Crystal, Symmetry, Case, Functional, Remark, Emission bandwidth at 0 K for electron capture by a center of charge +2 [eV]
4H-carborundum, "P63mc, no. 186", "vanadium substitutional on Si complexed with an As substitutional on Si, on the hexagonal site of Si and the quasi-cubic site of Si, net spin 0 μB at charge +2 and 1 μB at charge +1", DD-r2SCAN, the pair isn't bound at some charges; such values missed their lab check, 0.40